First-principles data

Crystal, Case, Functional, Length of the new Si-F bond in the product [Å]
"Si(110), with one F on each top Si atom", "etch step F(g) → F (on its neighbour Si), with the surface's Si-Si parted (the first reaction of F• near the Si-Si chain bond of (*Si)(*SiF)2SiF), 1.25 nm² cell", r2SCAN+rVV10, 1.59